[r²SCAN+rVV10] Ag3AsSe4 (space group I-42m, tetragonal): B0 = 55 GPa
[r²SCAN+rVV10] ordered SbTe0.5S2.5 (space group Cmcm, orthorhombic): B0 = 21 GPa
[r²SCAN+rVV10] Pb3SnTe4 (space group P4/mmm, tetragonal) (remark: In frozen waves, with the same functional and other k-points, the mode nearest to the one at 6i cm⁻¹ lies at 13, so that frequency is doubtful): B0 = 45 GPa
[DFT-r2SCAN] Pt3Ge (space group I4/mcm): B0 = 222 GPa
[DFT-r2SCAN] Ba3SnO5 (space group I4/mcm, tetragonal): B0 = 67 GPa
[r²SCAN+U+rVV10] TiGeO3 (space group I4/m, tetragonal): B0 = 39 GPa
[r²SCAN+rVV10] BaTiSe3 (space group P63/mmc, hexagonal): B0 = 46 GPa
[r²SCAN+rVV10] KSn2I5 (space group I4/mcm, tetragonal): B0 = 14 GPa